With HSE06-D3(BJ)//r²SCAN+rVV10, we obtain for a neutral Ca atom on Ga's site in GaN(11-20) surface without adsorbates (1.14 nm² supercell) (remark: r2SCAN+rVV10 missed its lab check) a segregation energy E(atomic layer 2) − E(atomic layer 5) of -0.65 eV, a segregation energy from the fifth to the third atomic layer (negative if favorable) of -0.27 eV and a segregation energy to the fourth atomic layer, referenced to the fifth layer (negative if favorable) of -0.28 eV.